Calculated properties

transition-state theory on r²SCAN+rVV10 predicts that the reaction N-H* + Ru(EtCp)(dmpd) → N-Ru(dmpd)* + EtCpH (Ru(EtCp)(dmpd) = (2,4-dimethylpentadienyl)(ethylcyclopentadienyl)ruthenium) at a full inhibitor layer of acetylacetone (enol) (bound by Hacac + NH2* → C5H7O2* + NH3; 3.4 per nm²) on amorphous Si3N4 surface with 4.3 NH2 nm⁻² and 4.3 NH nm⁻² (1.16 nm² cell, gas at 10 Pa) (remark: not checked against measurements; from a constrained structure, not a true saddle; its edge-sharing tetrahedra may be unusually reactive; one patch of a glass that a learned potential made; the slab has a lower form; with estimated vibrations) has a log₁₀ of the Arrhenius prefactor for the surface reaction starting from the adsorbed state, in s⁻¹, at 250 °C of 12.4 and a log10(k/s⁻¹) from the adsorbed state at 250 °C of -77.8.
transition-state theory on r²SCAN+rVV10 predicts that the reaction HfCl4 → HfCl3* + Cl* at a full inhibitor layer of benzaldehyde (bound by benzaldehyde → C7H5O* + ½ H2; 2.0 per nm²) on pristine W(110) (1.48 nm² cell, gas at 10 Pa) (remark: not checked against measurements; from a constrained structure, not a true saddle; the inhibitors move aside, over an unknown barrier; with estimated vibrations) has a log₁₀ of the Arrhenius prefactor for the surface reaction starting from the adsorbed state, in s⁻¹, at 250 °C of 13.1 and a log10(k/s⁻¹) from the adsorbed state at 250 °C of 12.0.